Calculations on the (110) face of ordered Sc0.5Al0.5N (space group P4/mmm) (film thickness 8.6 Å) with PBEsol yield an ionization energy of 3.66 eV.
When Bi (R-3m) is measured, a = 4.55, c = 11.85 Å (R-3m) and the density is 9.75 g/cm³ (trigonal, 298 K). With LDA, we obtain for rhombohedral Bi (space group R-3m) a lattice constant a of 4.502 Å, a lattice constant c of 11.49 Å, a density of 10.32 g/cm³, a mean distance to the nearest neighbour of 3.064 Å and a shortest distance between two atoms of 3.064 Å.
Calculations on an oxygen atom occupying a nitrogen lattice site (O_N) (next to 3 Hf and 3 Nb) in ordered Hf0.75Zr0.25NbN2 (space group P-6m2) (site fraction 1/16) with r2SCAN yield a substitution energy of -1.19 eV.
With PBEsol, we obtain for the (0001) face of trigonal Te (space group P3221) (film thickness 21.8 Å) a surface energy of 0.47 J/m2.
Calculations on neutral tin on the manganese site (Sn_Mn) in ilmenite-type MnSnO3 (calculated in a cell of 40 atoms) with vdW-DF-C09 yield a theoretical widest gap near the Fermi level of 0.801 eV and a theoretical gap between filled and empty levels of 0.801 eV.
Calculations on the (100) face of ThSbTe (space group P4/nmm) (film thickness 8.8 Å) with PBEsol yield an ionization energy of 4.23 eV.
With PBE, we obtain for a sheet of NbSe2 a work function of 5.54 eV.
Calculations on a sheet of CuO with HSE06 yield a theoretical band gap of 0.00 eV.